Calculated properties

- RbNa$_2$Sc$_3$Te$_6$ in Cm: DFT-HSE06 lowest zone-center optical phonon frequency (negative if imaginary) 64.53 cm-1